Calculated properties

* Ga2In4SbP5 in #12: DFT-PBEsol calculated E_gap 0.0 eV
* Sc2Ge in #129, (101) surface plane, 10.6 Å thick film: DFT-PBEsol calculated E_gap 0.0 eV